Calculated properties

| formula | space group | system | theory | remark | formation energy per atom [eV per atom] | expt. |
|---|---|---|---|---|---|---|
| HfZrSi₂O₈ | I4̄m2 | - | r2SCAN | doubtful: it includes the strain energy of another functional's geometry | -3.5 | - |
| Mo-W-Re compound MoW₂Re | Ama2 | - | rSCAN | doubtful: it includes the strain energy of another functional's geometry | 0.0 | - |
| MoSiC₂ | R3m | - | PBE | - | 0.3 | - |
| NbWS4 | Pm | - | SevenNet-l3i5 (machine-learned potential) | doubtful: it includes the strain energy of another functional's geometry | -0.9 | - |
| Ge3Sn | P-3m1 | - | PBE | doubtful: it includes the strain energy of another functional's geometry | 0.1 | - |
| InGaSeTe | P3m1 | - | PBE+D3(BJ) | - | -0.4 | - |
| Sn2GeSiO8 | Cmm2 | - | MACE-MPA-0 (machine-learned potential) | - | -2.0 | - |
| In₄AlGaAs₄Sb₂ | C2 | - | PET-MAD-S 1.6+D3(BJ) (machine-learned potential) | - | -0.3 | - |
| indium aluminum gallium nitride InAl₄GaN₆ | P1 | - | PET-MAD-S 1.6+D3(BJ) (machine-learned potential) | - | -1.2 | - |
| SnSiGe₂O₈ | Imm2 | - | TPSS | - | -1.9 | - |
| CdZn₂S₂Se | I4̄m2 | - | PBEsol+D3(BJ) | doubtful: it includes the strain energy of another functional's geometry | -0.7 | - |
| lanthanum tantalum oxide LaTa₃O₉ | C2/m | - | vdW-DF2 | doubtful: it includes the strain energy of another functional's geometry | -3.4 | - |
| FeB-type manganese monoboride | Pnma | - | SevenNet-0 (machine-learned potential) | - | -0.5 | formation enthalpy = -75.3 kJ/mol (298 K) |
| TiTaC2 | P2/m | - | PBEsol | - | -0.9 | - |
| niobium tungsten selenide NbWSe₄ | C2/m | 2D sheet, 1-layer-thick film | r2SCAN | doubtful: it includes the strain energy of another functional's geometry | -0.7 | - |
| ordered Ta₀.₅Nb₀.₅P₂ | Cm | - | revTPSS | doubtful: it includes the strain energy of another functional's geometry | -0.7 | - |